Simulation summary

At the DFT (PBEsol) level, tetragonal GeO$_8$SnZr$_2$ (I$\bar{4}$2m) (remark: doubtful: the cell and its end members may not have kept one structure) shows a mixing energy relative to Zr$_3$GeO$_8$ and Sn$_3$GeO$_8$ in the I$\bar{4}$2m structure of 19.18 meV atom⁻¹.
At the DFT (PBEsol) level, ZrSn2GeO8 (I-4) (remark: doubtful: the cell and its end members may not have kept one structure) shows a mixing energy relative to Zr$_3$GeO$_8$ and Sn$_3$GeO$_8$ in the I$\bar{4}$2m structure of 6.672 meV atom⁻¹.